BEEF-vdW against the same mixture relaxed again gives monoclinic MgB₂O₄ (#15) (compare: mixture) a reaction energy for formation from competing phases with the BEEF-vdW functional of 66 meV/atom.
BEEF-vdW against the same mixture relaxed again gives Pt3Si (C2/m) (compare: mixture) a reaction energy for formation from competing phases with the BEEF-vdW functional of 29 meV/atom.
BEEF-vdW against the same mixture relaxed again predicts that SrZr(BO3)2 (R-3) (compare: mixture) has a reaction energy for formation from competing phases with the BEEF-vdW functional of -47 meV/atom.
BEEF-vdW against the same mixture relaxed again predicts that CrB-type NiB (compare: mixture) has a reaction energy for formation from competing phases with the BEEF-vdW functional of 4 meV/atom.